DFT results

LAK predicts that a neutral Te-on-Tl antisite defect (8-fold site) in AgTl₃Te₂ (P2₁/c) (24-site supercell, all Δμ = 0 relative to the elemental phases) (remark: doubtful: it includes the strain energy of another functional's geometry) has a ΔE_f of 1.60 eV.
PET-OMat-S (machine-learned potential) predicts that a neutral Al vacancy (next to 1 As and 3 Sb) in In₂Al₂AsSb₃ (P3m1) (32-site supercell, all Δμ = 0 relative to the elemental phases) has a ΔE_f of 2.43 eV.
LDA gives the neutral B interstitial in LaMnSiN (P4/nmm) (32-site supercell, all Δμ = 0 relative to the elemental phases) (remark: doubtful: it includes the strain energy of another functional's geometry) a ΔE_f of -0.43 eV.
r2SCAN predicts that a neutral Te vacancy (site 1 of 6) in HgZnTe2 (P1) (24-atom cell, from the pure elements) has a ΔE_f of 1.75 eV.
rVV10 predicts that a neutral Pt vacancy (site 2 of 4) in Pt₄SSe₂Te₅ (P3m1) (36-site supercell, all Δμ = 0 relative to the elemental phases) has a ΔE_f of 1.69 eV.
LDA predicts that a neutral In vacancy (site 3 of 5) in a sheet of In₅GaTeSe₅ (36-site supercell, all Δμ = 0 relative to the elemental phases) (remark: doubtful: it includes the strain energy of another functional's geometry) has a ΔE_f of 2.26 eV.
SevenNet-0 (machine-learned potential) gives a neutral Pt vacancy in Hf₂Pt₃Ni₃ (P6₃/mmc) (48-site supercell, all Δμ = 0 relative to the elemental phases) a ΔE_f of 1.98 eV.
HSE06 gives a neutral Li-on-La antisite defect in LiLaC₂O₆ (C2/c) (40-site supercell, all Δμ = 0 relative to the elemental phases) (remark: doubtful: it includes the strain energy of another functional's geometry) a ΔE_f of 10.60 eV.
PBEsol gives a neutral S-on-Se antisite (site 1 of 4) in Ge6SSe4Te (P3m1) (36-atom cell, from the pure elements) a ΔE_f of -0.03 eV.
r2SCAN predicts that a neutral Y vacancy in YCd₂SbO₆ (R3) (40-site supercell, all Δμ = 0 relative to the elemental phases) has a ΔE_f of 14.32 eV.
r2SCAN gives a neutral In-on-Pd antisite in Pd3In (P63/mmc) (24-atom cell, Pd-rich) (remark: doubtful) a ΔE_f of 1.02 eV.
PBEsol gives a neutral Cr vacancy in VCrPd₆ (P4/mmm) (32-site supercell, all Δμ = 0 relative to the elemental phases) a ΔE_f of 1.08 eV.